First-principles data

amorphous SiO2 with 4.1 OH per nm², reaction O-H* + MoO2Br2 → O-MoO2Br* + HBr at a full inhibitor layer of acetic acid (bound by AcOH + OH* → C2H3O2* + H2O; 3.4 per nm²), less one molecule per cell,, 1.45 nm² cell, gas at 10 Pa / transition-state theory on HSE06-D3(BJ)//r2SCAN+rVV10 (remark: not checked against measurements; one patch of a glass that a learned potential made; the slab has a lower form; with estimated vibrations) / Arrhenius E_a of the reaction from the adsorbed state at 400 °C: 0.94 eV / lg(k/s⁻¹) for the reaction starting from the adsorbed state, 400 °C: 6.2 / log10 of the backward rate constant (s⁻¹) at 400 °C: 9.3 / Arrhenius-form activation energy for release of the gaseous product from the surface at 400 °C: 0.29 eV / base-10 logarithm of the product desorption rate constant in s⁻¹ at 400 °C: 12.5 / log10 of the reaction probability per impingement at T = 400 °C: -4.7